Simulation summary

Q: What does r2SCAN meta-GGA give for the (10-10) surface plane of Bi2SnZr6 (space group P-62m) (film thickness 20.0 Å)?
A: The electron work function is 3.65 eV.

Task: estimate the SOGGA result for the (100) surface plane of AgPd2Sc2 (space group P4/mbm) (film thickness 7.3 Å).
Answer: electron work function 3.35 eV

Q: What does BEEF-vdW give for the (110) surface of Ca2NiCuSn4 (space group Amm2) (7.8 Å film)?
A: The electron work function is 4.03 eV.

Task: estimate the HSE06 hybrid DFT result for the (100) surface plane of MoO4Ta (space group Cmmm) (film thickness 3.5 Å) (remark: doubtful).
Answer: electron work function 5.88 eV

Task: estimate the mBEEF result for the (111) surface of Mn3Pt (space group Pm-3m) (8.3 Å film) (remark: doubtful).
Answer: electron work function 4.78 eV

Q: What does r2SCAN meta-GGA give for a (110)-oriented film of Hf5In3 (approximately 11 Å thick, {100} in cubic notation, with tin replacing the outermost indium)?
A: The electron work function is 3.99 eV.

Task: estimate the optB88-vdW result for the (001) surface plane of CaGa4Ir (space group Pmma) (film thickness 13.8 Å).
Answer: electron work function 3.44 eV

Q: What does rev-vdW-DF2 give for the (010) surface plane of B2TiW (space group Pmc2_1) (film thickness 9.0 Å)?
A: The electron work function is 4.73 eV.

Task: estimate the optB88-vdW result for the (100) surface plane of Ca2FP (space group Pmmn) (film thickness 9.6 Å).
Answer: electron work function 2.41 eV

Q: What does DFT (PBEsol) give for the (10-10) surface of Ti3Ir2NiGa3 (space group P-62m) (6.1 Å film)?
A: The electron work function is 4.50 eV.

Task: estimate the HISS result for a (010) film of Nb3MoRu2 (about 13 Å thick ({110} on the underlying cubic axes), with Rh for the outermost Ru).
Answer: electron work function 4.58 eV

Q: What does optB88-vdW give for the (11-20) surface plane of Ga2Ir2MgSc (space group P-3m1) (film thickness 6.5 Å)?
A: The electron work function is 4.28 eV.

Q: What does HSE06+D3(BJ) give for a nanosheet of SbTe2Ti2 (space group R-3m) (layer count 2)?
A: The electron work function is 4.71 eV.

Task: estimate the rVV10 result for a nanosheet of Se8SnV2Zr (space group C2) (thickness 1 layer).
Answer: electron work function 5.64 eV

Q: What does HSE06 hybrid DFT give for the (11-20) surface plane of Ag2In2MgSr (space group P-3m1) (film thickness 9.4 Å)?
A: The electron work function is 3.69 eV.

Q: What does HSE06 hybrid DFT give for the (110) surface plane of gallium monoxide (space group Imm2) (film thickness 5.8 Å)?
A: The electron work function is 5.10 eV.

Q: What does DFT (PBEsol) give for the (110) surface plane of Au5Hf3 (space group P4/mmm) (film thickness 7.4 Å)?
A: The electron work function is 4.47 eV.

Task: estimate the MS-PBEl result for a (101)-oriented film of RhSn2 (approximately 11 Å thick, with Ge on the outermost Sn sites).
Answer: electron work function 4.41 eV

Q: What does DFT-LDA give for the (100) surface plane of BiSbTi2Zr2 (space group I4mm) (film thickness 6.0 Å)?
A: The electron work function is 3.50 eV.

Task: estimate the HISS result for the (10-10) surface plane of AuGdSn (space group P6_3mc) (film thickness 12.1 Å).
Answer: electron work function 4.86 eV

Task: estimate the DFT (PBEsol) result for the (100) surface plane of InNbTa (space group I4mm) (film thickness 6.9 Å).
Answer: electron work function 3.66 eV

Task: estimate the r2SCAN meta-GGA result for the (010) surface plane of Ga5NiSc6 (space group Cmmm) (film thickness 6.9 Å) (remark: doubtful: the result may have an error that comes from the set-up or the analysis).
Answer: electron work function 4.23 eV

Q: What does HISS give for the (001) surface plane of CuPSe (space group Pnma) (film thickness 5.4 Å)?
A: The electron work function is 5.15 eV.

Q: What does DFT (PBEsol) give for a (100) film of HfNbAg (about 8 Å thick, with Cu for the outermost Ag)?
A: The electron work function is 3.74 eV.